Calculated properties

| Compound | Space group | Functional | Remark | ΔEf [eV/atom] |
|---|---|---|---|---|
| TiWHf2O8 | Imm2 | r2SCAN | - | -3.15 |
| Ga5In3NAs7 | P1 | r2SCAN | - | -0.17 |
| Sr2Ag4Te3S | Amm2 | PET-MAD-S 1.6+D3(BJ) (machine-learned potential) | - | -0.85 |
| SnSr2O4 | P42/ncm | HSE06 | - | -2.48 |
| ScNiCu | I4mm | HSE06 | doubtful: it includes the strain energy of another functional's geometry | -0.29 |
| MgYAg | P-62m | HSE06 | doubtful: it includes the strain energy of another functional's geometry | -0.29 |
| PtSr3 | P6322 | LDA | doubtful: it includes the strain energy of another functional's geometry | -0.49 |
| Ga4Ti2Sc | I4/mmm | HSE06 | doubtful: it includes the strain energy of another functional's geometry | -0.57 |
| Ga8As3PSb4 | R-3m | r2SCAN | - | 0.01 |
| SnAu2Cu3 | C2 | HSE06 | - | -0.06 |
| Fe8S4Te3Se | I4mm | r2SCAN-L | doubtful: it includes the strain energy of another functional's geometry | -0.23 |
| Zr4HfSe7Te3 | P3m1 | r2SCAN+D3(BJ)-ATM | - | -1.41 |
| ordered Al0.5Ga0.5N | P3m1 | r2SCAN | - | -1.18 |
| PbSnZn2As2Sb2 | C2 | vdW-DF2 | - | -0.09 |
| Cr3Ti2Hf2N7 | R3m | MACE-MPA-0 (machine-learned potential) | - | -1.18 |
| CdZnSnCaO4 | Pm | HSE06 | - | -1.64 |